Computed values

With RPBE on rescaled r2SCAN geometries, we obtain for the N–vacancy complex in Cu in Fm-3m (equilibrium vacancies, 1 bar NH3 + 1 bar H2, compound formation excluded) (remark: not checked against measurements) a log10 of the nitrogen solubility (atoms per host atom) at 100 °C of -45.3, a log10 of the nitrogen solubility (atoms per host atom) at 400 °C of -24.1 and a log10 of the nitrogen solubility (atoms per host atom) at 800 °C of -14.1.

Calculations on N in an interstitial position (N(i)) in TiSi in Pnma (P_N2 = 1 bar, solid solution only, compounds not considered) with r2SCAN+rVV10 on rescaled r2SCAN geometries (remark: not checked against measurements) yield a log10 of the nitrogen solubility (atoms per host atom) at 100 °C of -9.9, a log10 of the nitrogen solubility (atoms per host atom) at 400 °C of -7.4 and a log10 of the nitrogen solubility (atoms per host atom) at 800 °C of -6.2.

Calculations on N in an interstitial position (N(i)) in NiSi in Pnma (P_N2 = 1 bar, solid solution only, compounds not considered) with PBEsol on rescaled r2SCAN geometries (remark: not checked against measurements) yield a log10 of the nitrogen solubility (atoms per host atom) at 100 °C of -28.6, a log10 of the nitrogen solubility (atoms per host atom) at 400 °C of -18.1 and a log10 of the nitrogen solubility (atoms per host atom) at 800 °C of -13.1.

With RPBE on rescaled r2SCAN geometries, we obtain for interstitial N in Nb in Im-3m (under 1 bar each of NH3 and H2, if no compound forms) (remark: the same calculation in r2SCAN missed its lab check on heats of solution; beyond the dilute limit, so only a formal value) a log10 of the nitrogen solubility (atoms per host atom) at 100 °C of 23.2, a log10 of the nitrogen solubility (atoms per host atom) at 400 °C of 13.6 and a log10 of the nitrogen solubility (atoms per host atom) at 800 °C of 9.4.

Calculations on N in an interstitial position (N(i)) in V in Im-3m (p(NH3) = p(H2) = 1 bar, assuming no compound formation) with r2SCAN+rVV10 on rescaled r2SCAN geometries (remark: the same calculation in r2SCAN missed its lab check on heats of solution; run without spin, though r2SCAN would give the crystal moments; beyond the dilute limit, so only a formal value) yield a log10 of the nitrogen solubility (atoms per host atom) at 100 °C of 38.5, a log10 of the nitrogen solubility (atoms per host atom) at 400 °C of 22.0 and a log10 of the nitrogen solubility (atoms per host atom) at 800 °C of 14.6.

With RPBE on rescaled r2SCAN geometries, we obtain for interstitial N in Hf in P63/mmc (under 1 bar of N2, if no compound forms) (remark: the same calculation in r2SCAN missed its lab check on heats of solution; beyond the dilute limit, so only a formal value) a log10 of the nitrogen solubility (atoms per host atom) at 100 °C of 41.7, a log10 of the nitrogen solubility (atoms per host atom) at 400 °C of 21.1 and a log10 of the nitrogen solubility (atoms per host atom) at 800 °C of 11.7.

Calculations on N in an interstitial position (N(i)) in Al3Sc in Pm-3m (p(NH3) = p(H2) = 1 bar, assuming no compound formation) with r2SCAN+rVV10 on rescaled r2SCAN geometries (remark: not checked against measurements; beyond the dilute limit, so only a formal value) yield a log10 of the nitrogen solubility (atoms per host atom) at 100 °C of 2.6, a log10 of the nitrogen solubility (atoms per host atom) at 400 °C of 2.0 and a log10 of the nitrogen solubility (atoms per host atom) at 800 °C of 1.9.

With r2SCAN+rVV10 on rescaled r2SCAN geometries, we obtain for the N–vacancy complex in Zr in P6_3/mmc (equilibrium vacancies, 1 bar NH3 + 1 bar H2, compound formation excluded) (remark: not checked against measurements; a site further from the vacancy may bind it more; beyond the dilute limit, so only a formal value) a log10 of the nitrogen solubility (atoms per host atom) at 100 °C of 11.4, a log10 of the nitrogen solubility (atoms per host atom) at 400 °C of 7.3 and a log10 of the nitrogen solubility (atoms per host atom) at 800 °C of 5.6.

Calculations on interstitial N in TiAl in P4/mmm (under 1 bar of N2, if no compound forms) with r2SCAN (remark: not checked against measurements; run without spin, though r2SCAN would give the crystal moments; beyond the dilute limit, so only a formal value) yield a log10 of the nitrogen solubility (atoms per host atom) at 100 °C of 26.2, a log10 of the nitrogen solubility (atoms per host atom) at 400 °C of 12.4 and a log10 of the nitrogen solubility (atoms per host atom) at 800 °C of 6.1.

With RPBE on rescaled r2SCAN geometries, we obtain for N trapped at a vacancy in Mo in Im-3m (vacancies in equilibrium, under 1 bar of N2, if no compound forms) (remark: not checked against measurements) a log10 of the nitrogen solubility (atoms per host atom) at 100 °C of -29.1, a log10 of the nitrogen solubility (atoms per host atom) at 400 °C of -17.8 and a log10 of the nitrogen solubility (atoms per host atom) at 800 °C of -12.5.

Calculations on N in an interstitial position (N(i)) in Co in P6_3/mmc (ferromagnetic phase, N2 pressure of 1 bar, in the absence of compound formation) with r2SCAN on rescaled RPBE geometries (remark: the same calculation in RPBE missed its lab check on heats of solution; this functional tends to overestimate metals' moments) yield a log10 of the nitrogen solubility (atoms per host atom) at 100 °C of -14.5, a log10 of the nitrogen solubility (atoms per host atom) at 400 °C of -10.0 and a log10 of the nitrogen solubility (atoms per host atom) at 800 °C of -7.9.

Calculations on N in an interstitial position (N(i)) in TiSi2 in Fddd (p(NH3) = p(H2) = 1 bar, assuming no compound formation) with PBEsol on rescaled r2SCAN geometries (remark: not checked against measurements) yield a log10 of the nitrogen solubility (atoms per host atom) at 100 °C of -18.0, a log10 of the nitrogen solubility (atoms per host atom) at 400 °C of -9.5 and a log10 of the nitrogen solubility (atoms per host atom) at 800 °C of -5.4.

Calculations on interstitial N in Rh in Fm-3m (under 1 bar of N2, if no compound forms) with r2SCAN+rVV10 on rescaled r2SCAN geometries (remark: the same calculation in r2SCAN missed its lab check on heats of solution) yield a log10 of the nitrogen solubility (atoms per host atom) at 100 °C of -26.8, a log10 of the nitrogen solubility (atoms per host atom) at 400 °C of -16.8 and a log10 of the nitrogen solubility (atoms per host atom) at 800 °C of -12.1.

With r2SCAN on rescaled RPBE geometries, we obtain for N trapped at a vacancy in Ni in Fm-3m (ferromagnetic, vacancies in equilibrium, under 1 bar of N2, if no compound forms) (remark: not checked against measurements; this functional tends to overestimate metals' moments) a log10 of the nitrogen solubility (atoms per host atom) at 100 °C of -32.9, a log10 of the nitrogen solubility (atoms per host atom) at 400 °C of -19.9 and a log10 of the nitrogen solubility (atoms per host atom) at 800 °C of -13.8.

With r2SCAN+rVV10 on rescaled r2SCAN geometries, we obtain for N in an interstitial position (N(i)) in CuAl2 in I4/mcm (p(NH3) = p(H2) = 1 bar, assuming no compound formation) (remark: not checked against measurements; beyond the dilute limit, so only a formal value) a log10 of the nitrogen solubility (atoms per host atom) at 100 °C of 12.6, a log10 of the nitrogen solubility (atoms per host atom) at 400 °C of 7.3 and a log10 of the nitrogen solubility (atoms per host atom) at 800 °C of 5.0.

Calculations on N in an interstitial position (N(i)) in IrAl in Pm-3m (p(NH3) = p(H2) = 1 bar, assuming no compound formation) with RPBE on rescaled r2SCAN geometries (remark: not checked against measurements; the real crystal is probably full of vacancies, unlike this ideal one) yield a log10 of the nitrogen solubility (atoms per host atom) at 100 °C of -50.2, a log10 of the nitrogen solubility (atoms per host atom) at 400 °C of -26.9 and a log10 of the nitrogen solubility (atoms per host atom) at 800 °C of -15.9.

With RPBE on rescaled r2SCAN geometries, we obtain for the N–vacancy complex in Pd in Fm-3m (equilibrium vacancies, 1 bar NH3 + 1 bar H2, compound formation excluded) (remark: not checked against measurements; run without spin, though r2SCAN would give the crystal moments) a log10 of the nitrogen solubility (atoms per host atom) at 100 °C of -36.5, a log10 of the nitrogen solubility (atoms per host atom) at 400 °C of -19.3 and a log10 of the nitrogen solubility (atoms per host atom) at 800 °C of -11.1.

Calculations on N in an interstitial position (N(i)) in Ru in P6_3/mmc (p(NH3) = p(H2) = 1 bar, assuming no compound formation) with RPBE on rescaled r2SCAN geometries (remark: the same calculation in r2SCAN missed its lab check on heats of solution) yield a log10 of the nitrogen solubility (atoms per host atom) at 100 °C of -34.1, a log10 of the nitrogen solubility (atoms per host atom) at 400 °C of -18.3 and a log10 of the nitrogen solubility (atoms per host atom) at 800 °C of -10.8.

With r2SCAN, we obtain for N in an interstitial position (N(i)) in OsAl in Pm-3m (p(NH3) = p(H2) = 1 bar, assuming no compound formation) (remark: not checked against measurements) a log10 of the nitrogen solubility (atoms per host atom) at 100 °C of -21.6, a log10 of the nitrogen solubility (atoms per host atom) at 400 °C of -11.4 and a log10 of the nitrogen solubility (atoms per host atom) at 800 °C of -6.5.

With PBEsol on rescaled r2SCAN geometries, we obtain for interstitial N in IrSi in Pnma (under 1 bar of N2, if no compound forms) (remark: not checked against measurements) a log10 of the nitrogen solubility (atoms per host atom) at 100 °C of -27.5, a log10 of the nitrogen solubility (atoms per host atom) at 400 °C of -17.4 and a log10 of the nitrogen solubility (atoms per host atom) at 800 °C of -12.8.

Calculations on N in an interstitial position (N(i)) in Ni3Si in Pm-3m (p(NH3) = p(H2) = 1 bar, assuming no compound formation) with r2SCAN+rVV10 on rescaled r2SCAN geometries (remark: not checked against measurements) yield a log10 of the nitrogen solubility (atoms per host atom) at 100 °C of -34.6, a log10 of the nitrogen solubility (atoms per host atom) at 400 °C of -19.0 and a log10 of the nitrogen solubility (atoms per host atom) at 800 °C of -11.6.

With PBEsol on rescaled r2SCAN geometries, we obtain for N in an interstitial position (N(i)) in Pd2Si in P-62m (P_N2 = 1 bar, solid solution only, compounds not considered) (remark: not checked against measurements) a log10 of the nitrogen solubility (atoms per host atom) at 100 °C of -30.9, a log10 of the nitrogen solubility (atoms per host atom) at 400 °C of -19.1 and a log10 of the nitrogen solubility (atoms per host atom) at 800 °C of -13.6.

With r2SCAN, we obtain for the N–vacancy complex in Pt in Fm-3m (equilibrium vacancies, 1 bar NH3 + 1 bar H2, compound formation excluded) (remark: not checked against measurements; run without spin, though r2SCAN would give the crystal moments; a site further from the vacancy may bind it more) a log10 of the nitrogen solubility (atoms per host atom) at 100 °C of -40.0, a log10 of the nitrogen solubility (atoms per host atom) at 400 °C of -21.1 and a log10 of the nitrogen solubility (atoms per host atom) at 800 °C of -12.2.

Calculations on N trapped at a vacancy in Fe in Im-3m (ferromagnetic, vacancies in equilibrium, under 1 bar of N2, if no compound forms) with RPBE (remark: not checked against measurements) yield a log10 of the nitrogen solubility (atoms per host atom) at 100 °C of -25.5, a log10 of the nitrogen solubility (atoms per host atom) at 400 °C of -15.8 and a log10 of the nitrogen solubility (atoms per host atom) at 800 °C of -11.2.

Calculations on interstitial N in AuAl2 in Fm-3m (under 1 bar each of NH3 and H2, if no compound forms) with RPBE on rescaled r2SCAN geometries (remark: not checked against measurements) yield a log10 of the nitrogen solubility (atoms per host atom) at 100 °C of -27.4, a log10 of the nitrogen solubility (atoms per host atom) at 400 °C of -14.1 and a log10 of the nitrogen solubility (atoms per host atom) at 800 °C of -7.8.

Calculations on N in an interstitial position (N(i)) in TiAl3 in I4/mmm (p(NH3) = p(H2) = 1 bar, assuming no compound formation) with RPBE on rescaled r2SCAN geometries (remark: not checked against measurements; beyond the dilute limit, so only a formal value) yield a log10 of the nitrogen solubility (atoms per host atom) at 100 °C of -0.8, a log10 of the nitrogen solubility (atoms per host atom) at 400 °C of 0.1 and a log10 of the nitrogen solubility (atoms per host atom) at 800 °C of 0.7.